First-principles data

Task: estimate the BEEF-vdW result for C2I4O2Pt2 (C2/c) (-2.25% biaxial strain in the (001) plane, other dimensions held).
Answer: calculated minimum vertical band gap 1.646 eV

Q: What does r2SCAN+D3(BJ) give for MgSc2SnO6 (P-3m1)?
A: The calculated minimum vertical band gap is 1.265 eV.

Task: estimate the vdW-DF result for Ag1 Li2 Rb1 Te2 (P4mm, no. 99).
Answer: calculated minimum vertical band gap 0.722 eV

Task: estimate the HSE06 result for As5 B1 Ga6 N2 (Cm, no. 8).
Answer: calculated minimum vertical band gap 0.960 eV

Q: What does HSE06 give for BaZnAsF (P4/nmm)?
A: The calculated minimum vertical band gap is 1.073 eV.

Task: estimate the DSH+SOC result for Hg2 Mg1 Te6 Zn3 (Pmm2, no. 25) (pressure: 3 GPa).
Answer: calculated minimum vertical band gap 1.628 eV

Task: estimate the DD-r2SCANH result for C₈H₁₂N₄ (P1̄, no. 2).
Answer: calculated minimum vertical band gap 7.550 eV

Q: What does HSE06 give for Au2 Ge1 Hg1 S3 Se1 (Cm, no. 8) (remark: doubtful: it relaxed to a cell whose proportions differ from the given one's by over 8%)?
A: The calculated minimum vertical band gap is 1.516 eV and the direction-averaged hole mass m_h (harmonic mean) is 0.530 m0.

Q: What does HSE06 give for As1 Cs1 I6 Li2 (R3̄, no. 148)?
A: The calculated minimum vertical band gap is 3.413 eV and the direction-averaged hole mass m_h (harmonic mean) is 1.720 m0.

When unstrained Nb2O5 (orthorhombic, Pbam) is measured, the band gap is 3.5 eV.
Q: What does EV93 give for N-Nb₂O₅ (C2/m, no. 12) ((001)-plane biaxial strain: +2%)?
A: The calculated minimum vertical band gap is 2.305 eV.

Q: What does rVV10 give for C₁₀H₇Cl₂NO₃S (P1̄, no. 2)?
A: The calculated minimum vertical band gap is 2.649 eV.

Task: estimate the r2SCAN0 result for Ag1 Cd1 Cu1 Ge1 Se2 Te2 (P1, no. 1) (uniaxial [010] strain of +2%).
Answer: calculated minimum vertical band gap 1.405 eV

Q: What does rev-vdW-DF2 give for Al2 Ga1 Se3 (C2/m, no. 12)?
A: The calculated minimum vertical band gap is 1.510 eV.

Task: estimate the B1WC result for Ca1 O5 Pb4 (I4/m, no. 87).
Answer: calculated minimum vertical band gap 1.403 eV

Q: What does PBE0 give for Co1 Y1 Zn4 (F4̄3m, no. 216) (pressure: 7.5 GPa)?
A: The calculated minimum vertical band gap is 1.306 eV.

Task: estimate the evGW@r2SCAN result for As1 I1 Te1 (P2₁/m, no. 11).
Answer: calculated minimum vertical band gap 1.435 eV

Task: estimate the HSE06 result for Ge2 S1 Se1 Te2 (P2, no. 3) (constrained to the Sn₂SSeTe₂ lattice).
Answer: calculated minimum vertical band gap 1.142 eV and median of the optical transition energies 2.501 eV

Q: What does r2SCAN+D3(BJ) give for Mg2 S4 Si1 (P3̄m1, no. 164) (uniaxial [112̄0] strain of -2%)?
A: The calculated minimum vertical band gap is 2.864 eV.

Task: estimate the r²SCAN result for Mn1 Na2 Se4 Si1 (P4̄, no. 81) (remark: doubtful: it relaxed to a cell whose proportions differ from the given one's by over 8%).
Answer: calculated minimum vertical band gap 2.293 eV

Task: estimate the PBEsol+D3 result for Ag2 Ba1 Ge1 S4 (I222, no. 23).
Answer: calculated minimum vertical band gap 0.523 eV

Task: estimate the HSE06 result for Ba2ZnF6 (I4/mmm).
Answer: calculated minimum vertical band gap 8.083 eV and median of the optical transition energies 16.11 eV

Q: What does HSEsol give for In2 K2 S3 Te1 (C2, no. 5)?
A: The calculated minimum vertical band gap is 2.678 eV.

Q: What does HSE06 give for Al3 In1 P4 S12 Se4 (P1, no. 1)?
A: The calculated minimum vertical band gap is 3.262 eV, the direction-averaged hole mass m_h (harmonic mean) is 0.961 m0 and the median of the optical transition energies is 7.131 eV.

Task: estimate the TASK result for KBrF6 (R-3m).
Answer: calculated minimum vertical band gap 4.530 eV